indium monophosphide [F-43m], (110) cleavage through a layer of interstitial H, H coverage 2.03 nm⁻², i.e. 1 per 2 surface primitive cells, neutral supercell, 2.09 Å interplanar spacing at the cut, both fracture faces terminated by In and P; HSE06 on r2SCAN geometries (remark: not checked against measurements); change in relaxed work of separation per H atom (bulk-to-surface segregation energy, negative if embrittling) -1.45 eV; relative change in relaxed work of separation with respect to the pure crystal -34.5 %; relaxed work of separation W_sep (both surfaces combined) 0.891 J m⁻²